DFT results

| compound | method | remark | result |
|---|---|---|---|
| (La2O3)0.86(Al2O3)0.14 glass | DFT (r2SCAN) | a learned potential made the glass | zero-frequency dielectric constant 24.4 |
| (B2O3)0.412(SiO2)0.473(Na2O)0.115 glass | r²SCAN+rVV10 | a learned potential made the glass | density (d) 2.118 g/cc; Young modulus 36.8 GPa; average cation coordination number 3.76; mean bond distance 1.686 Å; energy of formation ΔEf -2.66 eV/atom |